Simulation summary

DFT (PBE) run on trigonal Ga₂NP (P3m1), -3.6% isotropic strain within the (0001) plane finished: density of states within about 0.2 eV of the Fermi level = 0.091 states/eV per atom
GFN1-xTB (tight binding) run on PbSi5N8 (Pm) finished: volume = 12.3 Å³ per atom
DFT (PBEsol) run on TaSiAs (P4/nmm) finished: density of states within about 0.2 eV of the Fermi level = 0.246 states/eV per atom
DFT (PBEsol) run on tetragonal Sn₄HgS₅ (I4/mmm), lattice fixed to that of PbSn₄S₅ finished: mean distance to the nearest neighbour = 2.826 Å, mean distance from the Hg site to its 6 nearest neighbours = 2.904 Å